Computed values

compound; space group; case; method; theoretical band gap [eV]
Ge4S2SeTe; R3m; R3m site ordering, fraction of unlike pairs = 30%; r²SCAN; 0.4
Li2CaZrAs4; P4mm; -0.75% equibiaxial strain in (110); GGA-PBEsol; 0.0
Fe5Ga7; I4mm; using the Fe5Sn7 cell parameters; MS-PBEl; 0.0
Sc2Au2Cd3; R-3m; -3.6% equibiaxial strain in (0001); AM05; 0.0
SrAl2S4; I422; -; GGA-PBEsol; 3.7
NbPt2Co; P4/mmm; -; HSE; 0.0
TiFeAl; I4mm; -; GGA-PBEsol; 0.0
TiNb3Pd12; P-3m1; -; HSE; 0.0
BiAs3Te6; P21/m; -; GGA-PBEsol; 0.3
zircon GdVO4; -; -; mTASK; 4.1
La2Cu2O5; Pbam; +0.8% equibiaxial strain in (100); HSE; 0.0
C16H8N2; P-1; at 1.5 GPa; HSE06+D3; 2.0